Simulation summary

transition state for conversion of Rh(CH2CHCH2)3 and PH3 into Rh(CH2CHCH2)2(PH2) and CH3CHCH2 by homogeneous vapor-phase protonolysis, reaction path with spin multiplicity 1
functional: ωB97X-D3(BJ)
forming H–C bond length: 1.40 Å
Mayer bond order of the incipient H···C bond: 0.46

transition state of the gas-phase protolysis Ti(CH3)2Cp2 + N2H4 → Ti(NH2NH)(CH3)2Cp + CpH, reaction path with spin multiplicity 1
functional: ωB97X-D3(BJ)
forming H–C bond length: 1.44 Å
Mayer bond order of the incipient H···C bond: 0.53

encounter complex of Ga(CH3)3 and (CH3)3CNH2 in the gas-phase protolysis yielding Ga((CH3)3CNH)(CH3)2 and CH4, S = 0
functional: ωB97X-D3(BJ)
H–C separation for the bond created by the reaction: 2.88 Å
Mayer bond order for the hydrogen–carbon bond established in the course of the reaction: 0.00